Compound, Case, Theory, Remark, W 4f binding-energy shift from the defect-free crystal in the initial-state approximation (average of 3 atoms 2.5 Å from the defect center) [eV], Se 3d binding-energy shift from the defect-free crystal in the initial-state approximation (average of 6 atoms 3.2 Å from the defect center) [eV], Se 3d binding energy shift relative to defect-free bulk in the initial-state approximation (single atom 3.3 Å from the defect centre) [eV], Se 3d binding-energy shift from the defect-free crystal in the initial-state approximation (average of 3 atoms 3.7 Å from the defect center) [eV], W 4f binding energy shift relative to defect-free bulk in the initial-state approximation (single atom 4.1 Å from the defect centre) [eV], Se 3d binding-energy shift from the defect-free crystal in the initial-state approximation (average of 4 atoms 4.6 Å from the defect center) [eV]
2H-WSe2, "O-H pair (O_Se–H_i), 2H phase, at the experimental lattice parameters, q = +1", DFT (r2SCAN), "such values missed their lab check, which had only other elements", 0.71, 0.36, 0.43, 0.21, 0.35, 0.42